First-principles data

PBEsol on HSE06 geometries run on monoclinic HfO2 in P21/c, Lu on Hf's site next to Nb on Hf's site, charge -1, spin 1/2, about C1 symmetry finished: net spin on all the Hf atoms = 0.08 electrons, net spin on all the Lu atoms = 0.00 electrons, net spin on all the Nb atoms = 0.68 electrons, net spin on all the O atoms = 0.24 electrons